DFT results

At the DFT-r2SCAN level, a ZrPd₃ contact to ZnO(000-1) shows an interface energy of -0.42 J/m².
According to r²SCAN+rVV10 with HSE06 band edges, PdCu₃(100) [Pm-3m]/ZnSe(100) [F-43m] (remark: this method failed a lab check: a barrier's change between two metals on one substrate) has an electron barrier of 1.41 eV and a hole barrier of 0.93 eV.